Crystal	Space group	System	Functional	Remark	Result
Sc$_6$GaTe$_2$	No. 189	-	PBE	-	D(E) averaged from about 0.2 eV below to about 0.2 eV above E$_F$ 1.178 states/eV per atom
Sn2CGe	Pmm2	-	PBEsol+D3	doubtful	D(E) averaged from about 0.2 eV below to about 0.2 eV above E$_F$ 0.282 states/eV per atom; mean Fermi speed 7.764 10⁵ m/s
TiAl3	P4/mmm	-	WC	-	D(E) averaged from about 0.2 eV below to about 0.2 eV above E$_F$ 0.768 states/eV per atom; mean Fermi speed 4.033 10⁵ m/s
MnP-type NiSi	No. 62	under biaxial strain of +2.4% in the (001) plane	PBE	-	D(E) averaged from about 0.2 eV below to about 0.2 eV above E$_F$ 0.236 states/eV per atom
ZrTa3Si4	Pm	-	r2SCAN	-	D(E) averaged from about 0.2 eV below to about 0.2 eV above E$_F$ 0.458 states/eV per atom
FeS	P4/nmm	-	rev-vdW-DF2	-	D(E) averaged from about 0.2 eV below to about 0.2 eV above E$_F$ 0.527 states/eV per atom; mean Fermi speed 3.086 10⁵ m/s
ZnAl	No. 166	keeping the CdAl lattice	PBE	-	D(E) averaged from about 0.2 eV below to about 0.2 eV above E$_F$ 0.413 states/eV per atom; mean Fermi speed 12.53 10⁵ m/s
SrHf$_7$	No. 25	under biaxial strain of +0.75% in the (001) plane	WC	-	D(E) averaged from about 0.2 eV below to about 0.2 eV above E$_F$ 0.863 states/eV per atom
RuCoAl$_2$	No. 123	-	SCAN	-	D(E) averaged from about 0.2 eV below to about 0.2 eV above E$_F$ 0.441 states/eV per atom; mean Fermi speed 4.961 10⁵ m/s
TiCuAl$_2$	No. 160	-	r2SCAN	-	D(E) averaged from about 0.2 eV below to about 0.2 eV above E$_F$ 0.553 states/eV per atom; mean Fermi speed 3.211 10⁵ m/s
Ta$_3$NbC$_4$	No. 47	-	LDA	-	D(E) averaged from about 0.2 eV below to about 0.2 eV above E$_F$ 0.321 states/eV per atom
CoNbO4	Cmmm	at 15 GPa	PBEsol	-	D(E) averaged from about 0.2 eV below to about 0.2 eV above E$_F$ 0.338 states/eV per atom
Ni$_2$Au$_3$Al$_3$	No. 99	-	PBE	-	D(E) averaged from about 0.2 eV below to about 0.2 eV above E$_F$ 0.372 states/eV per atom
Ca$_3$Mg$_2$	No. 127	-	PBE	doubtful	D(E) averaged from about 0.2 eV below to about 0.2 eV above E$_F$ 0.995 states/eV per atom
GaInAsN	P3m1	-	SCAN	-	D(E) averaged from about 0.2 eV below to about 0.2 eV above E$_F$ 0.301 states/eV per atom; mean Fermi speed 4.682 10⁵ m/s
simple cubic Sb	-	-	WC+SOC	-	D(E) averaged from about 0.2 eV below to about 0.2 eV above E$_F$ 0.482 states/eV per atom; mean Fermi speed 15.48 10⁵ m/s